First-principles data

1. ordered Bi2Sn0.5Si0.5O5 in Cm, #8: DFT-HSE06 (remark: doubtful: it includes the strain energy of another functional's geometry) E_mix (ref. Bi2SiO5 and Bi2SnO5, both Cmc21) 3.669 meV per atom